First-principles data

1. KAg₃ZrS₄ (space group P4̄3m): DFT (PBEsol) electron effective mass 0.31 electron masses
2. Ca6SeTe5 (space group C2/m): GLLB-SC (remark: doubtful) electron effective mass 0.37 electron masses
3. SrPb₂O₂Cl₂ (space group C2/m), freestanding sheet, N = 2 layers: rVV10 electron effective mass 0.55 electron masses
4. CsTaP₂O₈ (space group C2/m): DFT (PBEsol) electron effective mass 1.08 electron masses
5. HfZrS₃Se (space group C2/m), freestanding sheet, 1-layer: rVV10 electron effective mass 0.39 electron masses
6. LaAlWO6 (space group P312): r2SCAN meta-GGA electron effective mass 1.27 electron masses
7. Hf3S4Se2 (space group P31m): rev-vdW-DF2 electron effective mass 0.56 electron masses
8. BiSb₃S₂Se₂Te₂ (space group Pm): r2SCAN+D3(BJ) electron effective mass 0.17 electron masses
9. Co₂MoSi₃ (space group R3m): vdW-DF3-opt2 (remark: doubtful: the gap is so narrow that the bands may be inverted) electron effective mass 1.39 electron masses
10. TlCl2Br (space group Cm): GLLB-SC electron effective mass 0.65 electron masses
11. Li4Si2Se3S3 (space group P1): HSE06 hybrid DFT (remark: doubtful) electron effective mass 0.51 electron masses
12. PtS₂ (space group R3̄m), freestanding sheet, N = 3 layers: TASK (remark: doubtful) electron effective mass 0.40 electron masses
13. CaPbMo₂O₈ (space group I4̄): HSE06 hybrid DFT electron effective mass 1.76 electron masses
14. AlInSe₅ (space group Cc): rev-vdW-DF2 electron effective mass 0.27 electron masses
15. Hf₄PtS₁₀ (space group C2/m), freestanding sheet, N = 2 layers: rVV10 electron effective mass 0.75 electron masses
16. AcCdAsO (space group P4/nmm): r2SCAN meta-GGA electron effective mass 0.17 electron masses
17. CaZnSiGeN₄ (space group I4̄): N12 electron effective mass 0.30 electron masses
18. Al₂SiGeO₆ (space group P31m): rSCAN electron effective mass 0.47 electron masses
19. MgLu2TiO6 (space group R-3): DFT (PBEsol) (remark: doubtful) electron effective mass 2.13 electron masses
20. BaPb2Br3I3 (space group P-6): DFT (PBEsol) electron effective mass 0.68 electron masses
21. Rb2LiAlF6 (space group P-3m1): DFT (PBEsol) electron effective mass 0.52 electron masses
22. WMoO₆ (space group Pm): DFT-LDA (remark: doubtful) electron effective mass 0.77 electron masses
23. SiBiTe3 (space group R-3), sheet, 3 layers: r2SCAN+D3(BJ) electron effective mass 0.13 electron masses
24. WMoS₃Te (space group Pm), freestanding sheet, N = 2 layers: r2SCAN+D3(BJ) (remark: doubtful) electron effective mass 0.62 electron masses